{"formula": "V_O with added Cl near the a-SiO2/a-InGaZnO4 interface (model 2)", "case": "z = 1.2 Å into amorphous InGaZnO4, with z = 0 at interface 1", "xc": "HSE", "remark": "one site in one model; shallow levels aren't counted", "stable charge across the gap of amorphous InGaZnO4 [e]": 1}
{"formula": "V_O near the a-Al2O3/a-InGaZnO4 interface", "case": "site in the amorphous Al2O3 film, 3.1 Å off interface 2, CN = 3 (Al)", "xc": "r²SCAN", "remark": "one site in one model; shallow levels aren't counted; a lower structure may be missing", "stable charge across the gap of amorphous InGaZnO4 [e]": 2}